Crystal	Symmetry	System	Method	Electron affinity [eV]
In3P2As(010) surface	Imm2, orthorhombic	12.6 Å film	LDA	4.53
BiSi2NbO8(100) surface	I-4m2, tetragonal	3.4 Å film	PBE	5.27
GeC5	P3m1	(11-20) surface, 5.5 Å film	SCAN	4.99
In5P3As2(100) surface	I-4m2, tetragonal	6.3 Å film	PBE+D3(BJ)	4.63
thortveitite-type Mg2As2O7(110) surface	-	5.2 Å film	HSE06@PBE	4.03
Bi2O2Te(101) surface	I4/mmm, tetragonal	11.3 Å film	PBEsol	3.40
B1 MgS(001) surface	-	15.5 Å film	HSE06@PBE	2.24
YAl3N4(010) surface	Cm, monoclinic	8.2 Å film	HSE06@PBE	2.15